DFT results

The Si_Al–Si_Al center in α-aluminum oxide (charge -2, atom: Si with 3 O at 1.64 Å and 1 Si at 2.17 Å, part of the defect) was studied in HSE06 ΔSCF on r2SCAN geometries (remark: such values missed their lab check; the frozen core may make Si's shifts 10 to 20% too large), where its core-level Si 2p binding-energy shift (relative to Si on Al's site at charge +1) equals -3.51 eV.
the gas-phase dissociation Cu(hfac)(vtms) → Cu(hfac) + SiMe3(vinyl) (hfac: hexafluoroacetylacetonato, vtms: vinyltrimethylsilane) was studied in ωB97M-V//ωB97X-D3(BJ) (remark: not checked against measurements), where its bond dissociation energy at 0 K equals 1.76 eV.
GaAu₂Mg (P6₃/mmc) was studied in PBEsol + Boltzmann transport (remark: the same calculation in r2SCAN missed its lab check), where its phonon-limited resistivity at 673 K (along a) equals 14.8 μΩ cm, its phonon-limited resistivity at 673 K (along c) equals 44.1 μΩ cm and its phonon-limited resistivity at 673 K (averaged over directions) equals 19.1 μΩ cm.
Within rev-vdW-DF2//r2SCAN+rVV10, the reaction C6H13* → C6H12 + H* at a full inhibitor layer of hexanethiol (bound by HexSH → C6H13* + S* + ½ H2; 2.6 per nm²) on bare Mo(110) surface (1.54 nm² supercell) (remark: r2SCAN+rVV10 missed its lab check on layers' densities and losses) is found to have an activation barrier of 0.29 eV, a reaction energy (to the adsorbed products) of 0.03 eV, a reaction energy (to the separated products) of 1.21 eV and a desorption energy of the gaseous product of 1.18 eV.
A Ga atom (with a share of the trapped electrons; neighbours O at 1.88, 1.88 and 1.92 Å; nearest metal In at 2.68 Å; 1.49 Å from the defect) at an O vacancy (charge 0; the missing O was bonded to 2 In and 2 Ga; nearest metals Ga at 1.5 Å, In at 1.9 Å, In at 2.3 Å, Ga at 2.5 Å and Ga at 3.4 Å) in In-Ga-O in the amorphous phase (In:Ga at. ratio 1:2) was studied in DFT-r2SCAN (remark: a learned potential made the glass), where its gain of s electrons in the atom's sphere (relative to the same atom without the defect) equals 0.09.
A Zn atom (bonded to 5 O; 3.58 Å from the defect) at an O vacancy (charge 0; the missing O was bonded to 1 In, 1 Ga and 2 Zn; nearest metals Ga at 1.5 Å, In at 1.9 Å, Zn at 2.4 Å, Zn at 2.5 Å and Zn at 3.6 Å) in InGaZnO₄ in a low-density amorphous state at 5.24 g/cm³ was studied in HSE06 on r2SCAN geometries (remark: such values missed their lab check; a learned potential made the glass; the sign means little, as η is near 1), where its quadrupole coupling C_Q of ⁶⁷Zn equals -22.8 MHz.
Within RPBE//rev-vdW-DF2, IrO adsorbed on Ir(211) (remark: the same calculation in rev-vdW-DF2 missed its lab check) is found to have a formation energy (against Ir(s), H2O(g) and H2(g)) of 0.29 eV.
gaseous Mo(CO)4(OH2)⁺ (doublet, cation of: aquatetracarbonylmolybdenum) was studied in ωB97X-D3(BJ), where its zero-point energy equals 1.586 eV.
the aqueous cleavage of the Ga-O bond of Ga(OH)2(H2O)-OZn(OH)(H2O)2 (a cluster model of an oxide of In, Ga, Zn or Sn, such as IGZO or ITO) by oxalic acid (3 further explicit waters, etchant at 1 mol/L, a path on which the metal first binds the new group) was studied in PBE0-D3(BJ)/SMD//B3LYP-D4 (remark: this method missed its lab check; rough, as its top isn't a saddle; the metal has fewer neighbors than in many solids, so may react far more easily than its film; the metal may hold too few waters; ωB97M-V's barriers on metals are below measured ones; forms with a further bridge, which can be much lower, were left out), where its Gibbs energy barrier at 25 °C (largest rise from the reactants or any minimum reached first) equals 36.0 kJ/mol and its log10 of the Eyring rate per bond in s⁻¹ (25 °C, 1 mol/L of etchant) equals 6.5.
the reaction Rh(CH2CHCH2)3(g) + 18 N2O(g) → Rh(s) + 9 CO2(g) + 15/2 H2(g) + 18 N2(g) was studied in rev-vdW-DF2 (remark: this method missed its lab check, putting depositions too far uphill), where its electronic reaction energy equals -41.22 eV, its reaction free energy with each gas at 1 bar (200 °C) equals -53.42 eV, its reaction free energy with each gas at 1 bar (300 °C) equals -55.53 eV and its reaction free energy with each gas at 1 bar (400 °C) equals -57.69 eV.
The Sn_In defect in ordered In₀.₇₅Al₀.₂₅As (P4̄3m) (atomically ordered alloy) was studied in HSE06 + a hydrogenic model with r2SCAN's band mass (remark: spin-orbit coupling matters here, and is left out; this method missed its lab check), where its transition level above valence band (+1/0) equals 1.04 eV and its transition level below conduction band (+1/0) equals 0.00 eV.
Cr-doped wurtzite AlN with Cr on 33.3% of cation sites (no applied stress, one quasirandom Al₃₂Cr₁₆N₄₈ supercell, single-domain homogeneous reversal by way of the h-BN-type structure) was studied in DFT (LDA) (remark: not checked against measurements; a structure has almost no gap, so the k-mesh may be too coarse; an electronic state is unsure; a structure wasn't relaxed in its final electronic state), where its energy of the reversed state relative to the start, with the dopants left in place equals -13.5 meV per formula unit.
the gas-phase reaction ZnMe(OMe) → Zn(OMe) + Me was studied in a collision-limit estimate on ωB97M(2)//PBE0-D3(BJ) (remark: not checked against measurements), where its log10 of an upper bound on the high-pressure rate constant in s⁻¹ (200 °C) equals -17.6, its log10 of an upper bound on the high-pressure rate constant in s⁻¹ (300 °C) equals -11.4 and its log10 of an upper bound on the high-pressure rate constant in s⁻¹ (400 °C) equals -7.1.
The Al_Si–Hᵢ center in sinoite (disilicon dinitride oxide) (charge -1, spin 1/2, about C1 symmetry, nucleus: N with 2 Si at 1.68 Å and 1 Al at 1.84 Å, 2.46 Å from the atom with the most spin) was studied in DFT-HSE06 (remark: this charge is never the stable one; the sign means little, as η is near 1), where its quadrupole coupling eQVzz/h of ¹⁴N equals -1.47 MHz and its field-gradient asymmetry η equals 0.94.
Within r2SCAN with HSE06 band edges, the Pᵢ defect in monoclinic gallium(III) oxide (remark: a lower state may be missing; an unsure finite-size correction; the host's gap may be too narrow) is found to have a transition level above valence band (+5/+3) of 2.65 eV, a transition level below conduction band (+5/+3) of 1.55 eV, a transition level above valence band (+3/+1) of 3.14 eV and a transition level below conduction band (+3/+1) of 1.06 eV.
Within r2SCAN+rVV10, a polar o-phase (Pca21) ZrO₂ (011) film with 8 layers of metal ions and vacuum on both sides (in-plane lattice biaxially strained by +1.5%, c is the polar axis, negative face decorated with H⁺ and positive face with OH⁻, each at 1 per 39 Å²) (remark: not checked against measurements) is found to have a spacing between cation layers 1 and 2 (counted from the polarization's positive face) of 1.356 Å, a spacing between cation layers 2 and 3 (counted from the polarization's positive face) of 1.984 Å, a spacing between cation layers 3 and 4 (counted from the polarization's positive face) of 1.701 Å, a spacing between cation layers 4 and 5 (counted from the polarization's positive face) of 1.835 Å, a spacing between cation layers 5 and 6 (counted from the polarization's positive face) of 1.713 Å and a spacing between cation layers 6 and 7 (counted from the polarization's positive face) of 1.879 Å.
Within ωB97M-V/SMD//B3LYP-D4 with 12 explicit outer waters, the aqueous-phase complexation reaction NbO(OH)₃(H₂O)₂ + C₂H₈O₇P₂ ⇌ NbO(C₂H₆O₇P₂)(OH)(H₂O)₂ + 2 H₂O (ligand, in any protonation state: 1-hydroxyethane-1,1-diphosphonate) (remark: not checked against measurements, and ωB97M-V/SMD's mean absolute error on binding constants is 1.8 log units; a species often fell apart among outer waters) is found to have a log10 of the equilibrium constant at 25 °C of 9.8 and a standard Gibbs energy of reaction at 25 °C of -55.7 kJ/mol.
F-adsorbed fcc Cu(111), 1 F atom per simulation cell (surface unit cell of area 89 Å²) was studied in DFT-r2SCAN, where its mean Cu-F bond length between added atoms and the substrate equals 2.06 Å.
the isolated neutral Cl–Bi diatomic system (lowest-lying state found, unrestricted orbitals) was studied in scalar-relativistic r2SCAN, where its net number of unpaired spins (0.8 Å apart) equals 2, its net number of unpaired spins (0.9 Å apart) equals 2, its net number of unpaired spins (1 Å apart) equals 2, its net number of unpaired spins (1.1 Å apart) equals 2, its net number of unpaired spins (1.2 Å apart) equals 2 and its net number of unpaired spins (1.3 Å apart) equals 2.
An O atom (bonded to 2 In and 2 Zn; 2.71 Å from the defect) at interstitial H (charge -1; as H on metal; nearest metals In at 1.8 Å, In at 2.0 Å, In at 2.9 Å, Zn at 3.0 Å and Zn at 3.0 Å) in amorphous 1:1:2 indium-gallium-zinc oxide was studied in DFT-r2SCAN (remark: such values missed their lab check; a learned potential made the glass; usually not the lowest form at this charge; includes a lasting rearrangement of the glass), where its quadrupole coupling C_Q of ¹⁷O equals -2.97 MHz and its field-gradient asymmetry η equals 0.48.
the gas-phase dissociation AlH2(NHMe) → AlH(NHMe) + H was studied in B2GP-PLYP-D3(BJ)//ωB97X-D3(BJ) (remark: not checked against measurements), where its bond dissociation energy at 0 K equals 3.57 eV.
Within harmonic transition-state theory on r2SCAN+rVV10//rev-vdW-DF2, the conversion of surface-bound SiClN(C(CH₃)(NCH(CH₃)₂))(CH(CH₃)₂) to surface-bound SiN(C(CH₃)(NCH(CH₃)₂))(CH(CH₃)₂) plus one chlorine adatom on the cobalt/silicon-terminated (100) face of CoSi (remark: the same calculation in rev-vdW-DF2 missed its lab check on barriers; the slab's lower magnetic state isn't used) is found to have a log10 of the forward rate constant in s⁻¹ (200 °C) of 9.0, a log10 of the forward rate constant in s⁻¹ (300 °C) of 9.8, a log10 of the forward rate constant in s⁻¹ (400 °C) of 10.3 and a log10 of the backward rate constant in s⁻¹ (300 °C, per site at unit coverages) of 10.5.
cation–anion co-doped tetragonal Hf₀.₅Zr₀.₅O₂ (P42/nmc) with Ta on 6.25% of cation sites and N on 3.12% of anion sites (σ = 0, single SQS configuration, Hf₁₅Zr₁₅Ta₂O₆₂N₂) was studied in r2SCAN+rVV10, where its mean Bader charge of Ta equals 2.90 e, its mean Bader charge of Hf equals 2.73 e, its mean Bader charge of Zr equals 2.69 e, its mean Bader charge of O equals -1.35 e and its mean Bader charge of N equals -1.64 e.
An O atom (bonded to 3 In and 1 Zn; 2.80 Å from the defect) at interstitial H (charge -1; as H on metal; nearest metals Zn at 1.8 Å, In at 2.0 Å, In at 2.1 Å, Zn at 3.2 Å and In at 3.3 Å) in amorphous 10:1:1 indium-gallium-zinc oxide was studied in HSE06 on r2SCAN geometries (remark: such values missed their lab check; a learned potential made the glass; usually not the lowest form at this charge), where its quadrupole coupling C_Q of ¹⁷O equals 2.47 MHz.
the first TS on the In–O cleavage pathway for F⁻ attack on the In₂O₃ model cluster InF₂(H₂O)-OIn(OH)₂(H₂O) in aqueous solution (3 further explicit waters, etchant at 1 mol/L, a path on which the metal first binds the new group; at this point: In-F forms) was studied in ωB97M-V/SMD//B3LYP-D4, where its In-O Wiberg bond order (bond to the leaving group) equals 0.36, its intrinsic atomic orbital charge on the central In equals 1.62 e, its intrinsic atomic orbital charge on the leaving O equals -0.91 e and its In-F Wiberg bond order (forming bond) equals 0.09.
Within rev-vdW-DF2//r2SCAN+rVV10, the reaction Mo(cht)(CO)3 → Mo(cht)(CO)2* + CO* (Mo(cht)(CO)3 = tricarbonyl(cycloheptatriene)molybdenum) at a full inhibitor layer of acetic acid (bound by AcOH → C2H3O2* + ½ H2; 7.4 per nm²) on bare W(110) surface (1.48 nm² supercell) (remark: not checked against measurements; from a constrained structure, not a true saddle) is found to have a transition-state energy (relative to the separated reactants) of 6.27 eV, an activation barrier (from the adsorbed state) of 6.84 eV and a shift of the transition-state energy by the inhibitor (inhibited less uninhibited surface, each at its best site) of 11.49 eV.
The Ga_In defect in cubic indium(III) oxide (at the In site with 6 O neighbors (average distance 2.18 Å), spin moment 1 μB in the +1 charge state and 0 μB in the 0 charge state) was studied in HISS (remark: such barriers missed their lab check, and real ones can be far lower), where its classical capture barrier from the configuration-coordinate curves (electron capture at charge +1) equals 0.31 eV.
Interstitial Li in monoclinic HfO2 (P21/c) (with the pure elements as reservoirs) was studied in rev-vdW-DF2 with HSE06 band edges (remark: a lower state may be missing; not checked against measurements), where its formation energy with Fermi level in mid gap equals -0.91 eV and its most stable charge with Fermi level in mid gap equals 1 e.
An O atom (bonded to 2 Ga and 1 Zn; 2.66 Å from the defect) at an O vacancy (charge +2; the missing O was bonded to 3 Ga; nearest metals Ga at 2.4 Å, Ga at 2.5 Å, Ga at 2.6 Å, Ga at 2.8 Å and Zn at 3.0 Å) in amorphous Ga-Zn oxide (Ga:Zn = 2:1) was studied in LAK on r2SCAN geometries (remark: such values missed their lab check; a learned potential made the glass; includes a lasting rearrangement of the glass; the sign means little, as η is near 1), where its quadrupole coupling C_Q of ¹⁷O equals -5.11 MHz.
Within HSE06-D3(BJ)//r2SCAN+rVV10 with a ωB97M-V cluster correction, the etch step (*O)3Si(OH) + HF(g) + HF(g) → (*O)3SiF + HF(g) + H2O(g) (HF replacing OH, with a second HF as the proton's relay) on non-crystalline SiO₂ with free OH at an areal density of 1.4 nm⁻² (Si site with initial Si-O bond lengths of 1.62, 1.63, 1.65 and 1.66 Å, cleavage of the 1.62 Å bond, 1.45 nm² surface cell) (remark: r2SCAN+rVV10 missed its lab check on barriers; a higher saddle may lie on the way; one patch of a glass that a learned potential made; one site of one small amorphous model; the surface is metastable, as it has a lower form) is found to have an activation barrier (from the adsorbed state) of 0.99 eV, a transition-state energy (relative to the separated reactants) of -0.30 eV, a reverse barrier (from the adsorbed products) of 0.55 eV and an overall barrier (largest rise from any state to a later one, desorption included) of 1.11 eV.
A free-standing 1.11 nm thick (0001) film of MoP (P-6m2) (7 atomic layers, both faces P-terminated, 300 K, current along [11-20]) was studied in DFT-r2SCAN (remark: not checked against measurements; very sensitive to the Fermi level), where its ballistic conductance per width equals 3.74 G₀/nm, its ballistic conductance per cross-sectional area equals 0.260 ×10¹⁵ S/m², its ratio to the bulk's ballistic conductance per area equals 0.434 and its ratio to the bulk's conductivity (at the same constant relaxation time) equals 0.254.
Within optB88-vdW//r2SCAN+rVV10, the reaction [C2H5O]* + Ru(tmm)(CO)3 → [C2H5O]Ru(tmm)(CO)2* + CO (Ru(tmm)(CO)3 = tricarbonyl(trimethylenemethane)ruthenium) at a full inhibitor layer of ethanol (bound by EtOH → C2H5O* + ½ H2; 4.2 per nm²) on bare Pt(111) surface (1.67 nm² supercell) (remark: not checked against measurements; an unconfirmed saddle; the reference layer relaxed to a lower form) is found to have a transition-state energy (relative to the separated reactants) of 1.00 eV and an activation barrier (from the adsorbed state) of 1.58 eV.